DFT results

With PBEsol, we obtain for Sb2PCl (P3m1, #156) (under 3 GPa pressure) a lattice constant a of 3.720 Å, a lattice parameter c of 23.27 Å, a mass per unit volume of 5.536 g/cm3, an average nearest-neighbor distance ⟨dNN⟩ of 2.762 Å, a minimum distance from P to its nearest neighbors of 2.556 Å and a d_max from P to its first coordination shell of 2.614 Å.